DFT results

formula & case & theory & remark & result \\
\hline
amorphous SiO$_{2}$ with 4.1 OH/nm² & tetrakis(dimethylamido)hafnium adsorbed on a full inhibitor layer of trimethoxy(phenyl)silane (bound by SiPh(OMe)3 + H* → SiC8H11O2* + CH4O; 2.1 per nm²), lateral cell area: 1.45 nm² & transition-state theory on rev-vdW-DF2//r2SCAN+rVV10 & not checked against measurements; one patch of a glass that a learned potential made; the slab has a lower form; with estimated vibrations & activation energy for molecular desorption from the Arrhenius equation at 250 °C 0.67 eV; log10 of the molecular desorption rate constant in s⁻¹ at 150 °C 11.1; log10 of the molecular desorption rate constant in s⁻¹ at 250 °C 12.6 \\
amorphous Si3N4 with 4.3 NH2 and 4.3 NH per nm² & (cyclopentadienyl)trimethoxohafnium adsorbed on a full inhibitor layer of acetic acid (bound by AcOH + NH2* → C2H3O2* + NH3; 4.3 per nm²), less one molecule per cell,, 1.16 nm² cell & transition-state theory on optB88-vdW//r2SCAN+rVV10 & not checked against measurements; one patch of a glass that a learned potential made; the slab has a lower form; with estimated vibrations & activation energy for molecular desorption from the Arrhenius equation at 250 °C 1.12 eV; log10 of the molecular desorption rate constant in s⁻¹ at 150 °C 4.9; log10 of the molecular desorption rate constant in s⁻¹ at 250 °C 7.5; log10 of the molecular desorption rate constant in s⁻¹ at 350 °C 9.2 \\
Ru(0001) at full monolayer H* coverage on fcc sites & HfCl4 adsorbed, lateral cell area: 1.01 nm² & transition-state theory on r2SCAN+rVV10 & not checked against measurements; another reaction may be faster & activation energy for molecular desorption from the Arrhenius equation at 250 °C 0.39 eV; log10 of the frequency factor for molecular desorption in s⁻¹ at 250 °C 16.1; log10 of the molecular desorption rate constant in s⁻¹ at 150 °C 11.4; log10 of the molecular desorption rate constant in s⁻¹ at 250 °C 12.3; log10 of the molecular desorption rate constant in s⁻¹ at 350 °C 12.9 \\